Computed values

crystal	symmetry	case	method	remark	result
cubic RuAl (ruthenium aluminide)	Pm$\bar{3}$m, no. 221	Fe_Al at the (110) APB, 1/2[1$\bar{1}$1] shift, after a sideways translation away from the ideal geometry	PBEsol on r²SCAN geometries	not checked against measurements	E$_{seg}$ at the site nearest the fault plane, negative for binding 0.005 eV
hexagonal InN (indium nitride)	P6$_3$mc, no. 186	substitutional Ca solute on the In site at the (0001) deformation fault (I2), net charge -1 e	PBEsol on r²SCAN geometries	not checked against measurements	dopant segregation energy at the site closest to the fault plane, taken from the side of the polar fault with the lower dopant energy, negative values meaning segregation is favored 0.130 eV; minimum segregation energy over sites near the planar fault, for the side of the polar fault on which the defect has the lower energy, negative if bound to the fault 0.058 eV